Calculated properties

- gaseous HfCp2(NH2)2⁻, doublet, anion of: diamidobis(cyclopentadienyl)hafnium: ωB97X-D3(BJ) (remark: more diffuse functions might bind the anion more; the ion is at best metastable) N-Hf-N angle 81 degrees